{"formula": "AsSbSeTe2", "case": "sheet", "xc": "rSCAN", "remark": "doubtful", "valence band maximum below the vacuum level [eV]": 4.90}
{"formula": "Hf3TiSe8", "case": "sheet, +1% uniaxial strain in its plane, at right angles to a shortest lattice vector", "xc": "HSE06 hybrid DFT", "valence band maximum below the vacuum level [eV]": 5.97}
{"formula": "AsSbSTe2", "case": "sheet, +1.6% biaxial strain in its plane", "xc": "DFT (PBE)", "remark": "doubtful", "valence band maximum below the vacuum level [eV]": 5.95}
{"formula": "AlBN2", "case": "sheet", "xc": "DFT-LDA", "valence band maximum below the vacuum level [eV]": 5.63}
{"formula": "BN", "case": "sheet", "xc": "HSE06@PBE", "valence band maximum below the vacuum level [eV]": 6.62}
{"formula": "InGaSe2", "case": "sheet, -0.75% biaxial strain in its plane", "xc": "optB86b-vdW", "remark": "doubtful", "valence band maximum below the vacuum level [eV]": 5.91}
{"formula": "tin(II) iodide (SnI2)", "case": "sheet", "xc": "DFT (PBE)", "valence band maximum below the vacuum level [eV]": 6.00}
{"formula": "molybdenum diselenide (MoSe2)", "case": "sheet", "xc": "HSE06@PBE", "valence band maximum below the vacuum level [eV]": 5.44}
{"formula": "GST124 (GeSb2Te4)", "case": "sheet, +4% uniaxial strain along a shortest lattice vector, other dimensions held", "xc": "DFT (PBE)", "remark": "doubtful", "valence band maximum below the vacuum level [eV]": 4.68}
{"formula": "zirconium molybdate (ZrMo2O8)", "case": "sheet, +0.5% biaxial strain in its plane", "xc": "DFT (PBE)", "valence band maximum below the vacuum level [eV]": 8.78}
{"formula": "BiSbTe3", "case": "sheet", "xc": "WC", "valence band maximum below the vacuum level [eV]": 5.03}
{"formula": "Al4Se3S", "case": "sheet", "xc": "DFT (PBEsol)", "valence band maximum below the vacuum level [eV]": 5.96}
{"formula": "ZrTiS2Se2", "case": "sheet, +0.5% uniaxial strain along a shortest lattice vector", "xc": "r2SCAN meta-GGA", "valence band maximum below the vacuum level [eV]": 5.89}
{"formula": "InGaSSe", "case": "sheet", "xc": "DFT (PBE)", "valence band maximum below the vacuum level [eV]": 5.91}
{"formula": "HfZrS4", "case": "sheet, +3% biaxial strain in its plane", "xc": "HSE06 hybrid DFT", "valence band maximum below the vacuum level [eV]": 7.15}
{"formula": "AuCuO4F2", "case": "sheet", "xc": "DFT (PBEsol)", "valence band maximum below the vacuum level [eV]": 6.64}
{"formula": "ZnHgBr4", "case": "sheet", "xc": "PBE+D4", "valence band maximum below the vacuum level [eV]": 6.78}
{"formula": "Hf3S5Te", "case": "sheet", "xc": "MS2", "valence band maximum below the vacuum level [eV]": 6.10}
{"formula": "W2Te3S", "case": "sheet", "xc": "PW91", "remark": "doubtful", "valence band maximum below the vacuum level [eV]": 4.65}
{"formula": "BiSbSeTe2", "case": "sheet, -3% uniaxial strain along a shortest lattice vector", "xc": "DFT (PBE)", "valence band maximum below the vacuum level [eV]": 4.93}
{"formula": "WMoS4", "case": "sheet, +1% uniaxial strain along a shortest lattice vector", "xc": "HSE06@PBE", "valence band maximum below the vacuum level [eV]": 6.01}
{"formula": "HfTiS4", "case": "sheet", "xc": "DFT (PBE)", "valence band maximum below the vacuum level [eV]": 6.13}
{"formula": "Sr3SnO4", "case": "sheet", "xc": "SCAN", "remark": "doubtful", "valence band maximum below the vacuum level [eV]": 3.15}
{"formula": "WSeTe", "case": "sheet", "xc": "HSE06 hybrid DFT", "remark": "doubtful", "valence band maximum below the vacuum level [eV]": 4.93}
{"formula": "GeS", "case": "sheet, -1.2% uniaxial strain in its plane, at right angles to a shortest lattice vector", "xc": "DFT-LDA", "valence band maximum below the vacuum level [eV]": 4.73}
{"formula": "SnPtS2Se2", "case": "sheet", "xc": "optB88-vdW", "valence band maximum below the vacuum level [eV]": 5.74}
{"formula": "W2Se3S", "case": "sheet", "xc": "r2SCAN meta-GGA", "remark": "doubtful", "valence band maximum below the vacuum level [eV]": 5.31}
{"formula": "MoSSe", "case": "sheet", "xc": "DFT (PBE)", "remark": "doubtful", "valence band maximum below the vacuum level [eV]": 5.27}
{"formula": "V2MoO8", "case": "sheet, +1% uniaxial strain along a shortest lattice vector", "xc": "DFT (PBEsol)", "remark": "doubtful", "valence band maximum below the vacuum level [eV]": 8.22}
{"formula": "GeBi2SeTe3", "case": "sheet", "xc": "DFT (PBE)", "remark": "doubtful", "valence band maximum below the vacuum level [eV]": 5.16}
{"formula": "W2S3Se", "case": "sheet, +0.5% uniaxial strain in its plane, at right angles to a shortest lattice vector", "xc": "r2SCAN meta-GGA", "remark": "doubtful", "valence band maximum below the vacuum level [eV]": 5.50}
{"formula": "Bi5SbSeTe8", "case": "sheet, -2% biaxial strain in its plane", "xc": "revPBE+D3(BJ)", "valence band maximum below the vacuum level [eV]": 5.10}